Computed values

Calculations on the etch step (*Si)2(*SiBr)SiBr + Br2(g) → (*Si)2SiBr2 + *SiBr2 (Br2 breaking the Si-Si dimer bond) on Si(100)-(2×1) slab fully Br-capped at the dimers, one Br per dimer atom (A = 1.18 nm² per surface cell) with rev-vdW-DF2//r²SCAN+rVV10 (remark: not checked against measurements) yield an adsorption energy before reaction (negative if bound) of -0.23 eV.